Calculated properties

TiGe2 (Fddd), C54 structure, axes b < a < c by r2SCAN meta-GGA → Bader charge of Ti on the site beside 10 Ge 1.24 e, q_Bader(Ge), site coordinated by 5 Ti + 5 Ge -0.62 e
In-Ga-Zn oxide (amorphous, 10:1:1 metal atomic ratio), In atom (with a share of the trapped electrons; neighbours O at 2.05, 2.21, 2.36 and 2.43 Å; nearest metal Ga at 2.70 Å; 1.79 Å from the defect) at an O vacancy holding one H (charge -1; as H on metal; the missing O was bonded to 3 In and 1 Ga; nearest metals In at 1.8 Å, Ga at 1.9 Å, In at 2.4 Å, In at 2.8 Å and In at 3.4 Å) by r2SCAN meta-GGA (remark: such values missed their lab check, which had only other elements; a learned potential made the glass; it may ionize in a larger cell; metals trap two of the electrons, and in HSE06 such forms are almost never as stable as charge +1; the sign means little, as η is near 1) → C_Q(¹¹⁵In) -328 MHz, quadrupolar asymmetry parameter ηQ 0.89